DFT results

## monoclinic SnNiSbO6 (No. 15)
r²SCAN+U results
electron mass (at 5° from [101]): 4.6 m_e
electron mass (at 21° from [10−1]): 8.4 m_e
electron mass (along b): 16 m_e

## monoclinic U3Rb2Se8 (No. 12)
r²SCAN+rVV10 results
electron mass (along b): 0.26 m_e

## rhombohedral Au3Rb3As2 (No. 166)
r²SCAN+rVV10 results
electron mass (in the ab plane): 0.25 m_e
electron mass (along c): 1.1 m_e

## BiMnSbO6 (P-31c)
r²SCAN+U results
electron mass (in the ab plane): 1.7 m_e
electron mass (along c): 0.97 m_e

## AgGaO2 (I-42d)
r2SCAN results
electron mass (in the ab plane): 0.23 m_e
electron mass (along c): 0.21 m_e

## triclinic C13H13NO6 (No. 2)
r²SCAN+rVV10 results
electron mass (at 11° from [110]): 3.5 m_e
electron mass (at 9° from [1−10]): 10 m_e

## tetragonal TiAg2Li2S4 (No. 121)
r2SCAN results
electron mass (in the ab plane): 1.6 m_e
electron mass (along c): 12 m_e

## orthorhombic YPTe (No. 62)
r2SCAN results
electron mass (along a): 0.24 m_e
electron mass (along b): 0.63 m_e
electron mass (along c): 3.1 m_e

## tetragonal Bi2Ba5O2 (No. 123)
r²SCAN+rVV10 results
electron mass (in the ab plane): 0.48 m_e
electron mass (along c): 0.13 m_e

## Ca3PbF2 (Cmcm)
r2SCAN results
electron mass (along c): 0.22 m_e
electron mass (along a): 0.70 m_e
electron mass (along b): 2.4 m_e

## orthorhombic CuMgH3 (No. 40)
r2SCAN results
electron mass (along b): 0.23 m_e
electron mass (along c): 0.46 m_e
electron mass (along a): 1.2 m_e

## monoclinic K2Mn2C12O12·2H2O (No. 14)
r²SCAN+rVV10 results
electron mass (at 2° from the normal to the ab plane): 33 m_e
electron mass (along b): 38 m_e

## monoclinic BaMg3P4O14 (No. 14)
r2SCAN results
electron mass (at 19° from [101]): 0.53 m_e
electron mass (across that direction): 0.50 m_e

## orthorhombic NbON (No. 43)
r2SCAN results
electron mass (along b): 0.37 m_e
electron mass (along c): 0.84 m_e
electron mass (along a): 4.4 m_e

## tetragonal Ga5CuTe8 (No. 111)
r²SCAN+rVV10 results
electron mass (in the ab plane): 0.39 m_e
electron mass (along c): 0.26 m_e

## monoclinic NiTeO4 (No. 14)
r²SCAN+U results
electron mass (at 3° from c): 0.38 m_e
electron mass (at 3° from the normal to the bc plane): 0.42 m_e
electron mass (along b): 0.49 m_e

## hexagonal MnFrBr3 (No. 194)
r²SCAN+U+rVV10 results
electron mass (in the ab plane): 1.4 m_e
electron mass (along c): 11 m_e

## orthorhombic CuGeO3 (Pmma)
r2SCAN results
electron mass (along b): 1.4 m_e
electron mass (along c): 30 m_e
electron mass (along a): 30 m_e

## orthorhombic AlLa3O6 (No. 36)
r2SCAN results
electron mass (along a): 1.6 m_e
electron mass (along b): 4.1 m_e
electron mass (along c): 4.9 m_e

## monoclinic NaRb2AsBr6 (No. 14)
r²SCAN+rVV10 results
electron mass (along b): 0.59 m_e
electron mass (at 6° from the normal to the ab plane): 0.64 m_e
electron mass (at 6° from a): 0.91 m_e

## tetragonal PaCeAsN2 (No. 107)
r2SCAN results
electron mass (in the ab plane): 15 m_e
electron mass (along c): 20 m_e

## C13H11N3O2Os (P-1)
r²SCAN+rVV10 results
electron mass (at 15° from c): 2.8 m_e
electron mass (at 9° from a): 5.8 m_e
electron mass (at 5° from the normal to the ac plane): 24 m_e

## monoclinic C28H18Br4CoF2N2O2 (No. 5)
r²SCAN+rVV10 results
electron mass (at 7° from [101]): 12 m_e

## C10H20Cl2CuN4O10 (P-1)
r²SCAN+rVV10 results
electron mass (at 9° from [1−10]): 15 m_e
electron mass (at 13° from [110]): 18 m_e

## ZnMnO(PO4) (C2/c)
r²SCAN+U results
electron mass (at 4° from [101]): 0.77 m_e
electron mass (along [10−1]): 0.88 m_e

## YbTaO4 (P2/c)
r2SCAN results
electron mass (at 8° from a): 24 m_e
electron mass (at 8° from the normal to the ab plane): 44 m_e

## monoclinic C4H16Cd2O15S (No. 15)
r²SCAN+rVV10 results
electron mass (at 9° from the normal to the ab plane): 0.69 m_e
electron mass (at 9° from a): 0.93 m_e
electron mass (along b): 1.0 m_e

## NaAcSe2 (I41/amd)
r²SCAN+rVV10 results
electron mass (in the ab plane): 0.81 m_e
electron mass (along c): 0.48 m_e

## monoclinic AlGaS3 (No. 9)
r2SCAN results
electron mass (at 2° from the normal to the ab plane): 0.35 m_e
electron mass (across that direction): 0.52 m_e

## orthorhombic Rb2PH (No. 62)
r²SCAN+rVV10 results
electron mass (along b): 0.28 m_e
electron mass (along c): 0.36 m_e
electron mass (along a): 0.37 m_e

## monoclinic CoCdTl2F6 (No. 10)
r²SCAN+U results
electron mass (at 2° from a): 0.81 m_e
electron mass (across that direction): 0.52 m_e

## FrBi4F13 (I-4)
r2SCAN results
electron mass (in the ab plane): 4.1 m_e
electron mass (along c): 0.99 m_e